Computed values

DFT-r2SCAN run on Sr2Pd7ZnP3 (I-4m2) finished: orbital-resolved DOS at EF for Sr 4d (eV⁻¹ per Sr atom) = 0.21, orbital-resolved DOS at EF for Pd 4d (eV⁻¹ per Pd atom) = 0.35, orbital-resolved DOS at EF for Zn 3d (eV⁻¹ per Zn atom) = 0.005, orbital-resolved DOS at EF for P 3p (eV⁻¹ per P atom) = 0.52
DFT-r2SCAN run on Sr2Ni4Ga3Ge (P-4m2) finished: orbital-resolved DOS at EF for Sr 4d (eV⁻¹ per Sr atom) = 0.39, orbital-resolved DOS at EF for Ni 3d (eV⁻¹ per Ni atom) = 0.64, orbital-resolved DOS at EF for Ga 4s (eV⁻¹ per Ga atom) = 0.064, orbital-resolved DOS at EF for Ga 4p (eV⁻¹ per Ga atom) = 0.42, orbital-resolved DOS at EF for Ge 4s (eV⁻¹ per Ge atom) = 0.027, orbital-resolved DOS at EF for Ge 4p (eV⁻¹ per Ge atom) = 0.54
DFT-r2SCAN run on Ti3Zn2In (P4/mmm) finished: orbital-resolved DOS at EF for Ti 3d (eV⁻¹ per Ti atom) = 0.65, orbital-resolved DOS at EF for Zn 3d (eV⁻¹ per Zn atom) = 0.012, orbital-resolved DOS at EF for In 5s (eV⁻¹ per In atom) = 0.009, orbital-resolved DOS at EF for In 5p (eV⁻¹ per In atom) = 0.13
DFT-r2SCAN run on Sr5Pd2Au (I4/mcm) finished: orbital-resolved DOS at EF for Sr 4d (eV⁻¹ per Sr atom) = 0.66, orbital-resolved DOS at EF for Pd 4d (eV⁻¹ per Pd atom) = 0.11, orbital-resolved DOS at EF for Au 5d (eV⁻¹ per Au atom) = 0.043
DFT-r2SCAN run on ThCo2SiC (Cmcm) finished: orbital-resolved DOS at EF for Th 6d (eV⁻¹ per Th atom) = 0.42, orbital-resolved DOS at EF for Th 5f (eV⁻¹ per Th atom) = 0.24, orbital-resolved DOS at EF for Co 3d (eV⁻¹ per Co atom) = 0.71, orbital-resolved DOS at EF for Si 3p (eV⁻¹ per Si atom) = 0.18, orbital-resolved DOS at EF for C 2p (eV⁻¹ per C atom) = 0.33
DFT-r2SCAN run on SnGe (P6_3mc) finished: orbital-resolved DOS at EF for Sn 5s (eV⁻¹ per Sn atom) = 0.001, orbital-resolved DOS at EF for Sn 5p (eV⁻¹ per Sn atom) = 0.006, orbital-resolved DOS at EF for Ge 4s (eV⁻¹ per Ge atom) = 0.001, orbital-resolved DOS at EF for Ge 4p (eV⁻¹ per Ge atom) = 0.012
r2SCAN+rVV10 run on Sn4Bi2Sb (R-3m) finished: orbital-resolved DOS at EF for Sn 5s (eV⁻¹ per Sn atom) = 0.094, orbital-resolved DOS at EF for Sn 5p (eV⁻¹ per Sn atom) = 0.25, orbital-resolved DOS at EF for Bi 6s (eV⁻¹ per Bi atom) = 0.025, orbital-resolved DOS at EF for Bi 6p (eV⁻¹ per Bi atom) = 0.40, orbital-resolved DOS at EF for Sb 5s (eV⁻¹ per Sb atom) = 0.024, orbital-resolved DOS at EF for Sb 5p (eV⁻¹ per Sb atom) = 0.32
r2SCAN+rVV10 run on K3CrNp3S8 (R-3m) finished: orbital-resolved DOS at EF for Cr 3d (eV⁻¹ per Cr atom) = 0.011, orbital-resolved DOS at EF for Np 6d (eV⁻¹ per Np atom) = 0.080, orbital-resolved DOS at EF for Np 5f (eV⁻¹ per Np atom) = 0.65, orbital-resolved DOS at EF for S 3p (eV⁻¹ per S atom) = 0.054
DFT-r2SCAN run on Y3Pd2Ge4 (C2/m) finished: orbital-resolved DOS at EF for Y 4d (eV⁻¹ per Y atom) = 0.57, orbital-resolved DOS at EF for Pd 4d (eV⁻¹ per Pd atom) = 0.24, orbital-resolved DOS at EF for Ge 4s (eV⁻¹ per Ge atom) = 0.022, orbital-resolved DOS at EF for Ge 4p (eV⁻¹ per Ge atom) = 0.37
DFT-r2SCAN run on PtGeSe (P21/c) finished: orbital-resolved DOS at EF for Pt 5d (eV⁻¹ per Pt atom) = 0.004, orbital-resolved DOS at EF for Ge 4s (eV⁻¹ per Ge atom) = 0.002, orbital-resolved DOS at EF for Ge 4p (eV⁻¹ per Ge atom) = 0.002, orbital-resolved DOS at EF for Se 4p (eV⁻¹ per Se atom) = 0.004
DFT-r2SCAN run on Nd6Mg23C (Fm-3m) finished: orbital-resolved DOS at EF for Nd 5d (eV⁻¹ per Nd atom) = 1.62, orbital-resolved DOS at EF for C 2p (eV⁻¹ per C atom) = 0.15
DFT-r2SCAN run on SrIrAuGa2 (P4/nmm) finished: orbital-resolved DOS at EF for Sr 4d (eV⁻¹ per Sr atom) = 0.38, orbital-resolved DOS at EF for Ir 5d (eV⁻¹ per Ir atom) = 0.53, orbital-resolved DOS at EF for Au 5d (eV⁻¹ per Au atom) = 0.11, orbital-resolved DOS at EF for Ga 4s (eV⁻¹ per Ga atom) = 0.084, orbital-resolved DOS at EF for Ga 4p (eV⁻¹ per Ga atom) = 0.47
DFT-r2SCAN run on MoNi3P2 (Pmc2_1) finished: orbital-resolved DOS at EF for Mo 4d (eV⁻¹ per Mo atom) = 0.97, orbital-resolved DOS at EF for Ni 3d (eV⁻¹ per Ni atom) = 0.33, orbital-resolved DOS at EF for P 3p (eV⁻¹ per P atom) = 0.13
DFT-r2SCAN run on Zr3Bi (P4/mmm) finished: orbital-resolved DOS at EF for Zr 4d (eV⁻¹ per Zr atom) = 1.10, orbital-resolved DOS at EF for Bi 6s (eV⁻¹ per Bi atom) = 0.018, orbital-resolved DOS at EF for Bi 6p (eV⁻¹ per Bi atom) = 0.15
DFT-r2SCAN run on TiVNi6 (P-6m2) finished: orbital-resolved DOS at EF for Ti 3d (eV⁻¹ per Ti atom) = 0.27, orbital-resolved DOS at EF for V 3d (eV⁻¹ per V atom) = 0.98, orbital-resolved DOS at EF for Ni 3d (eV⁻¹ per Ni atom) = 0.34
DFT-r2SCAN run on ScMn2Ge2 (I4/mmm) finished: orbital-resolved DOS at EF for Sc 3d (eV⁻¹ per Sc atom) = 0.73, orbital-resolved DOS at EF for Mn 3d (eV⁻¹ per Mn atom) = 0.97, orbital-resolved DOS at EF for Ge 4s (eV⁻¹ per Ge atom) = 0.020, orbital-resolved DOS at EF for Ge 4p (eV⁻¹ per Ge atom) = 0.18
DFT-r2SCAN run on Co3PdN (Pm-3m) finished: orbital-resolved DOS at EF for Co 3d (eV⁻¹ per Co atom) = 0.99, orbital-resolved DOS at EF for Pd 4d (eV⁻¹ per Pd atom) = 0.59, orbital-resolved DOS at EF for N 2p (eV⁻¹ per N atom) = 0.12
DFT-r2SCAN run on Sc6Mg3O (R-3m) finished: orbital-resolved DOS at EF for Sc 3d (eV⁻¹ per Sc atom) = 1.13, orbital-resolved DOS at EF for O 2p (eV⁻¹ per O atom) = 0.045
DFT-r2SCAN run on MgVB4 (P6/mmm) finished: orbital-resolved DOS at EF for V 3d (eV⁻¹ per V atom) = 0.63, orbital-resolved DOS at EF for B 2p (eV⁻¹ per B atom) = 0.092
DFT-r2SCAN run on ZrNiAuAl (P-6m2) finished: orbital-resolved DOS at EF for Zr 4d (eV⁻¹ per Zr atom) = 0.80, orbital-resolved DOS at EF for Ni 3d (eV⁻¹ per Ni atom) = 0.71, orbital-resolved DOS at EF for Au 5d (eV⁻¹ per Au atom) = 0.089, orbital-resolved DOS at EF for Al 3p (eV⁻¹ per Al atom) = 0.30
DFT-r2SCAN run on SrPt4B (P6/mmm) finished: orbital-resolved DOS at EF for Sr 4d (eV⁻¹ per Sr atom) = 0.11, orbital-resolved DOS at EF for Pt 5d (eV⁻¹ per Pt atom) = 0.50, orbital-resolved DOS at EF for B 2p (eV⁻¹ per B atom) = 0.18
DFT-r2SCAN run on Cu2Hg2SF6 (Fd-3m) finished: orbital-resolved DOS at EF for Cu 3d (eV⁻¹ per Cu atom) = 1.24, orbital-resolved DOS at EF for Hg 5d (eV⁻¹ per Hg atom) = 0.002, orbital-resolved DOS at EF for S 3p (eV⁻¹ per S atom) = 0.008, orbital-resolved DOS at EF for F 2p (eV⁻¹ per F atom) = 0.094
r2SCAN+rVV10 run on Tl2MnUTe4 (P2/m) finished: orbital-resolved DOS at EF for Te 5p (eV⁻¹ per Te atom) = 0.095
r2SCAN+rVV10 run on Ca4Ag3Bi8 (P-4m2) finished: orbital-resolved DOS at EF for Ca 3d (eV⁻¹ per Ca atom) = 0.35, orbital-resolved DOS at EF for Ag 4d (eV⁻¹ per Ag atom) = 0.084, orbital-resolved DOS at EF for Bi 6s (eV⁻¹ per Bi atom) = 0.024, orbital-resolved DOS at EF for Bi 6p (eV⁻¹ per Bi atom) = 0.73
r2SCAN+rVV10 run on Ba6Sb2I3Cl (C2/m) finished: orbital-resolved DOS at EF for Ba 5d (eV⁻¹ per Ba atom) = 0.68, orbital-resolved DOS at EF for Sb 5s (eV⁻¹ per Sb atom) = 0.002, orbital-resolved DOS at EF for Sb 5p (eV⁻¹ per Sb atom) = 0.068, orbital-resolved DOS at EF for I 5p (eV⁻¹ per I atom) = 0.031, orbital-resolved DOS at EF for Cl 3p (eV⁻¹ per Cl atom) = 0.023
DFT-r2SCAN run on TiW2Cr (F-43m) finished: orbital-resolved DOS at EF for Ti 3d (eV⁻¹ per Ti atom) = 0.87, orbital-resolved DOS at EF for W 5d (eV⁻¹ per W atom) = 0.48, orbital-resolved DOS at EF for Cr 3d (eV⁻¹ per Cr atom) = 1.16
DFT-r2SCAN run on MgCuAl3 (P2_1/m) finished: orbital-resolved DOS at EF for Cu 3d (eV⁻¹ per Cu atom) = 0.077, orbital-resolved DOS at EF for Al 3p (eV⁻¹ per Al atom) = 0.25
DFT-r2SCAN run on Hg2PaF6 (P-31m) finished: orbital-resolved DOS at EF for Hg 5d (eV⁻¹ per Hg atom) = 0.009, orbital-resolved DOS at EF for Pa 6d (eV⁻¹ per Pa atom) = 0.005, orbital-resolved DOS at EF for Pa 5f (eV⁻¹ per Pa atom) = 0.007, orbital-resolved DOS at EF for F 2p (eV⁻¹ per F atom) = 0.008
DFT-r2SCAN run on MgZnGe (Pnma) finished: orbital-resolved DOS at EF for Zn 3d (eV⁻¹ per Zn atom) = 0.010, orbital-resolved DOS at EF for Ge 4s (eV⁻¹ per Ge atom) = 0.018, orbital-resolved DOS at EF for Ge 4p (eV⁻¹ per Ge atom) = 0.28
DFT-r2SCAN run on Zr4Ru7Si6 (Im-3m) finished: orbital-resolved DOS at EF for Zr 4d (eV⁻¹ per Zr atom) = 0.39, orbital-resolved DOS at EF for Ru 4d (eV⁻¹ per Ru atom) = 0.67, orbital-resolved DOS at EF for Si 3p (eV⁻¹ per Si atom) = 0.25
DFT-r2SCAN run on BaRhAs2 (Cmcm) finished: orbital-resolved DOS at EF for Ba 5d (eV⁻¹ per Ba atom) = 0.22, orbital-resolved DOS at EF for Rh 4d (eV⁻¹ per Rh atom) = 0.67, orbital-resolved DOS at EF for As 4s (eV⁻¹ per As atom) = 0.051, orbital-resolved DOS at EF for As 4p (eV⁻¹ per As atom) = 0.36
DFT-r2SCAN run on La4AlSnO (Cmcm) finished: orbital-resolved DOS at EF for La 5d (eV⁻¹ per La atom) = 0.91, orbital-resolved DOS at EF for La 4f (eV⁻¹ per La atom) = 0.10, orbital-resolved DOS at EF for Al 3p (eV⁻¹ per Al atom) = 0.50, orbital-resolved DOS at EF for Sn 5s (eV⁻¹ per Sn atom) = 0.008, orbital-resolved DOS at EF for Sn 5p (eV⁻¹ per Sn atom) = 0.17, orbital-resolved DOS at EF for O 2p (eV⁻¹ per O atom) = 0.039